Cu self-adatom at a close-packed step on Cu(100), Ni impurities filling alternate edge positions; r2SCAN+rVV10 (remark: the added element's arrangement is assumed); E_step − E_terrace (adatom at the lower step edge) -0.552 eV
a single Rh adatom at a B step (with a triangular microfacet), with Si in every second site of its edge, of Rh(111); r2SCAN+rVV10 (remark: the slab's magnetism may be an artefact; the added element's arrangement is assumed); E_step − E_terrace (adatom at the lower step edge) -1.144 eV